Computed values

When the reaction Rh(acac)(cod)* → Rh(acac)* + cod* on Rh(111) precovered with 4.5 C2H5 per nm² (1.57 nm² cell, acac: acetylacetonate, cod: 1,5-cyclooctadiene) is calculated with rev-vdW-DF2, the r(Rh···C) of the scissile bond in the transition structure is 2.47 Å, the absolute value of the transition-state imaginary frequency, frozen slab is 77 cm^-1, the net atomic Bader charges summed over the adsorbate in the transition state is 0.07 e and the zero-point energy correction to the forward activation energy is -0.06 eV.